First-principles data

## bare monoclinic HfO2(-111), one impact of a neutral 25 eV Xe atom, incident along the normal, on a line that passes 0.80 Å from O 1.2 Å below the top and 1.59 Å from Hf 1.2 Å below the top, slab at 0 K, depths below the host's highest atom, negative above it
r2SCAN molecular dynamics results
remark: one trajectory, not a mean
total kinetic energy of the slab atoms after 60.2 fs: 4.84 eV
total kinetic energy of the slab atoms after 80.1 fs: 8.39 eV
total kinetic energy of the slab atoms after 163.8 fs: 5.62 eV
total kinetic energy of the slab atoms after 220.8 fs: 5.88 eV
total kinetic energy of the slab atoms after 247.8 fs: 5.55 eV
total kinetic energy of the slab atoms after 301.6 fs: 8.19 eV

## Si(100)-(2×1), with one H on each dimer atom, after adding 2.5 HCl per nm², one impact of a neutral 25 eV Ar atom, normal incidence, impact parameters 0.89 Å to H (0.8 Å deep) and 0.40 Å to Si (2.1 Å deep), slab at 0 K, depth measured from the topmost host atom, positive inward
r2SCAN molecular dynamics results
remark: one trajectory, not a mean
total kinetic energy of the slab atoms after 35.1 fs: 9.68 eV
total kinetic energy of the slab atoms after 56.8 fs: 15.38 eV
total kinetic energy of the slab atoms after 131.9 fs: 5.74 eV
total kinetic energy of the slab atoms after 209.3 fs: 8.13 eV
total kinetic energy of the slab atoms after 296.5 fs: 7.15 eV
total kinetic energy of the slab atoms after 353.7 fs: 7.94 eV